Simulation summary

r2SCAN+rVV10 predicts that the reaction [O]* + Mo(CO)6 → [O]Mo(CO)5* + CO at a full inhibitor layer of butanoic acid (bound by nPrCOOH → C4H7O* + O* + ½ H2; 3.9 per nm²), less one molecule per cell, on bare Mo(110) surface (1.54 nm² periodic slab model) (remark: not checked against measurements; other bonds change too) has a reaction energy (from the separated reactants to the adsorbed products) of -1.60 eV and a reaction energy (from the separated reactants to the separated products) of -0.73 eV.
RPBE//rev-vdW-DF2 predicts that the elementary step RuOF₄* + H* → RuOF₃* + HF* on Ru(0001) (remark: this method puts whole depositions too far uphill) has a reaction energy (each species adsorbed separately) of 0.01 eV.